crystal; symmetry; case; method; remark; conduction-band effective mass [m₀]
In6Se5S; Cm, #8; -; PBE+D3(BJ); -; 0.20
ordered GaTe0.5S0.5; -; freestanding sheet; PBE; -; 0.20
Ti3VO8; Cm; -; r²SCAN; doubtful: the gap is so narrow that the bands may be inverted; 1.57
ordered Mg0.8Cd0.2O; Immm, #71; -; PBEsol; -; 0.30
ordered SnS1.5Se0.5; Cm, #8; freestanding sheet, 4 ML; r2SCAN+D3(BJ); doubtful; 0.38
ordered Mg0.5Hg0.5S; R3m, #160; -; revPBE; -; 0.12
BaSO3; Pnma; -; PBEsol; -; 0.98
ZnSnTe2; R3m, #160; freestanding sheet, 1 layer thick; LDA; -; 0.32
PtSnS2Se2; -; freestanding sheet; PBEsol; -; 0.50
RbCsTeSe4; Cm, #8; -; PBE+D3(BJ)+SOC; -; 0.42
Cd2TiSnO6; R3; -; PBE; -; 0.34
Cr4CdMgSe8; F-43m, #216; -; PBEsol; -; 0.23
AlGaInAs3; Imm2, #44; -; RPBE; -; 0.03
Ga4ZnMgO8; F-43m, #216; -; PW91; -; 0.24
ZrHfBr7Cl; P1, #1; -; LDA; doubtful; 4.74
ZnLiPTe2Se2; C2, #5; -; PBEsol; -; 0.67
TiGe2O6; C222, #21; -; PBE; doubtful; 1.26
ordered In0.5Ga0.5Se; P-3m1, #164; -; PBEsol+D3(BJ); -; 0.07
Bi2SSeTe; R3m; -; RPBE+D3; -; 0.14
InOBr; Pmmn; -; rev-vdW-DF2; -; 0.24
AlAgKF5; Pmmm, #47; -; PBE; -; 0.66
Hf2ZrS2Se4; Cm; sheet, 1 layer; PBE+D3(BJ); doubtful; 0.34
Al4Sb3As; P-43m; -; PBE+D3(BJ); -; 0.17
Cd6S3TeSe2; P31m, #157; -; vdW-DF-cx; -; 0.08